formula & symmetry & theory & result \\
\hline
Bi3AuS5 & C2/m & r²SCAN+rVV10 & shear modulus μ 15.2 GPa; E 41.3 GPa; Poisson's coefficient ν 0.36; ρ_calc 7.24 g/cm³; bulk modulus of elasticity 45.9 GPa; universal elastic anisotropy index 2.6 \\
Pr3MoO7 & P212121 & r²SCAN+U & mean local plus induced spin moment per Mo atom 1 Bohr magnetons \\